Crystal & Symmetry & Case & Functional & Result \\
\hline
Ag1 Au1 In4 & Ama2, orthorhombic & - & MACE-MPA-0 (machine-learned potential) & shear modulus (VRH average) 7.21 GPa; VRH-averaged elastic modulus E 20.45 GPa; maximum zone-centre vibrational frequency of the computational cell 141.7 cm^-1; Poisson's ratio νH in the Hill approximation 0.419; longitudinal wave velocity of the polycrystalline aggregate 2.426 km/s; S-wave velocity of the polycrystalline material 0.907 km/s \\
Ba1 F6 Os1 & R-3, rhombohedral & - & PBEsol & shear modulus (VRH average) 13.04 GPa; VRH-averaged elastic modulus E 34.40 GPa; single-crystal elastic constant C11 51.16 GPa; single-crystal elastic constant C12 17.97 GPa; single-crystal elastic constant C13 17.67 GPa; single-crystal elastic constant C33 83.00 GPa \\
As1 Cs1 Na2 O4 & I-42m, tetragonal & - & MACE-MPA-0+D3(BJ) (machine-learned potential) & shear modulus (VRH average) 22.01 GPa; VRH-averaged elastic modulus E 56.87 GPa; single-crystal elastic constant C11 87.64 GPa; single-crystal elastic constant C12 35.41 GPa; single-crystal elastic constant C13 30.01 GPa; single-crystal elastic constant C33 55.78 GPa \\
Ni4CoAl5 & P4/mmm & - & PET-OMat-S (machine-learned potential) & shear modulus (VRH average) 74.20 GPa; VRH-averaged elastic modulus E 192.8 GPa; single-crystal elastic constant C11 208.8 GPa; single-crystal elastic constant C12 133.1 GPa; single-crystal elastic constant C13 139.0 GPa; single-crystal elastic constant C33 202.9 GPa \\
Nb1 Ru2 Ti3 & P4/mmm, tetragonal & - & PET-OMat-S (machine-learned potential) & shear modulus (VRH average) 74.25 GPa; VRH-averaged elastic modulus E 195.0 GPa; single-crystal elastic constant C11 304.9 GPa; single-crystal elastic constant C12 128.9 GPa; single-crystal elastic constant C13 115.7 GPa; single-crystal elastic constant C33 244.3 GPa \\
F8 Mg1 O2 V2 & C2/m, monoclinic & - & PET-OMAD-S+D3(BJ) (machine-learned potential) & shear modulus (VRH average) 10.54 GPa; VRH-averaged elastic modulus E 27.40 GPa; Poisson's ratio νH in the Hill approximation 0.300 \\
MnGa2 & P4/mmm & - & PET-OMat-S (machine-learned potential) & shear modulus (VRH average) 68.43 GPa; VRH-averaged elastic modulus E 167.0 GPa; single-crystal elastic constant C11 225.6 GPa; single-crystal elastic constant C12 -5.19 GPa; single-crystal elastic constant C13 45.78 GPa; single-crystal elastic constant C33 294.2 GPa \\
Hf3 Mg1 N1 & Pm-3m, cubic & - & PET-OMat-S (machine-learned potential) & shear modulus (VRH average) 72.90 GPa; VRH-averaged elastic modulus E 186.1 GPa; single-crystal elastic constant C11 236.7 GPa; single-crystal elastic constant C12 90.01 GPa; single-crystal elastic constant C44 72.62 GPa; Poisson's ratio νH in the Hill approximation 0.277 \\
Ag7 Ga3 & C2/m, monoclinic & - & SevenNet-0 (machine-learned potential) & shear modulus (VRH average) 7.72 GPa; VRH-averaged elastic modulus E 22.40 GPa; Poisson's ratio νH in the Hill approximation 0.451; longitudinal wave velocity of the polycrystalline aggregate 3.087 km/s; S-wave velocity of the polycrystalline material 0.922 km/s; ΘD (elastic) 120.2 K \\
Cd3Zn2Se5 & Imm2 & - & Stillinger-Weber (force field) & shear modulus (VRH average) 31.17 GPa; VRH-averaged elastic modulus E 79.70 GPa; Poisson's ratio νH in the Hill approximation 0.279; longitudinal wave velocity of the polycrystalline aggregate 4.259 km/s; S-wave velocity of the polycrystalline material 2.360 km/s; ΘD (elastic) 265.6 K \\
Sr2CuSb & Fm-3m & - & PBEsol & shear modulus (VRH average) 24.02 GPa; VRH-averaged elastic modulus E 59.70 GPa; single-crystal elastic constant C11 76.46 GPa; single-crystal elastic constant C12 19.75 GPa; single-crystal elastic constant C44 21.50 GPa \\
Cd2 Cs1 H3 O10 S2 & C2/m, monoclinic & same cell size and shape as CsH3Cu2S2O10 & SevenNet-0 (machine-learned potential) & shear modulus (VRH average) 12.98 GPa; VRH-averaged elastic modulus E 33.46 GPa; Poisson's ratio νH in the Hill approximation 0.289; longitudinal wave velocity of the polycrystalline aggregate 3.321 km/s; S-wave velocity of the polycrystalline material 1.810 km/s; ΘD (elastic) 251.7 K \\
Hg1 Pb1 Se2 & Pnma, orthorhombic & - & PET-OMAD-S (machine-learned potential) & shear modulus (VRH average) 13.90 GPa; VRH-averaged elastic modulus E 36.11 GPa; ΔE relative to P3m1 -0.31 meV/atom; Poisson's ratio νH in the Hill approximation 0.299; longitudinal wave velocity of the polycrystalline aggregate 2.360 km/s; S-wave velocity of the polycrystalline material 1.264 km/s \\
Al1 Mn1 Nb1 Rh1 & F-43m, cubic & - & MACE-MPA-0 (machine-learned potential) & shear modulus (VRH average) 71.88 GPa; VRH-averaged elastic modulus E 189.7 GPa; single-crystal elastic constant C11 233.9 GPa; single-crystal elastic constant C12 146.2 GPa; single-crystal elastic constant C44 100.1 GPa; Poisson's ratio νH in the Hill approximation 0.320 \\
Ni3Pt2Ag & Cm & - & SevenNet-0 (machine-learned potential) & shear modulus (VRH average) 53.44 GPa; VRH-averaged elastic modulus E 146.7 GPa; Poisson's ratio νH in the Hill approximation 0.372; longitudinal wave velocity of the polycrystalline aggregate 4.400 km/s; S-wave velocity of the polycrystalline material 1.983 km/s; ΘD (elastic) 278.1 K \\
H2 I1 La1 & R-3m, rhombohedral & - & r²SCAN+D3(BJ) & shear modulus (VRH average) 20.12 GPa; VRH-averaged elastic modulus E 49.87 GPa; single-crystal elastic constant C11 101.4 GPa; single-crystal elastic constant C12 26.03 GPa; single-crystal elastic constant C13 7.54 GPa \\